Calculations on a Zn atom (bonded to 4 O; to 5 O without the defect; 2.56 Å from the defect) at an O vacancy (charge +2; the missing O was bonded to 1 In, 1 Ga and 2 Zn; nearest metals Zn at 2.6 Å, In at 2.6 Å, Ga at 2.7 Å, Zn at 2.8 Å and Ga at 3.2 Å) in amorphous In-Ga-Zn-O (In:Ga:Zn = 1:1:4) with DFT-r2SCAN (remark: such values missed their lab check; a learned potential made the glass) yield a quadrupole coupling C_Q of ⁶⁷Zn of 28.7 MHz and a field-gradient asymmetry η of 0.12.

With DFT-r2SCAN, we obtain for a Ga atom (bonded to 5 O; to 4 O without the defect; 2.45 Å from the defect) at interstitial H (charge -1; as a hydroxyl; nearest metals Ga at 2.4 Å, Ga at 2.5 Å, Ga at 2.9 Å, Ga at 3.0 Å and Ga at 3.2 Å) in non-crystalline Ga-Zn oxide of metal composition Ga:Zn = 5:1 (remark: such values missed their lab check; a learned potential made the glass; metals trap two of the electrons; includes a lasting rearrangement of the glass) a quadrupole coupling C_Q of ⁷¹Ga of -7.1 MHz and a field-gradient asymmetry η of 0.66.